## gaseous BMe3(SMe2)⁺, doublet, cation of: (dimethyl sulfide)trimethylboron
ωB97X-D3(BJ) results
shortest distance from the central boron atom to a ligand carbon atom: 1.571 Å
max. central atom-ligand distance d(B-C): 2.091 Å
R_B–S: 1.947 Å
minimum C-B-C angle: 100 degrees
maximum C-B-C angle: 125 degrees
smallest carbon–boron–sulfur angle: 97 degrees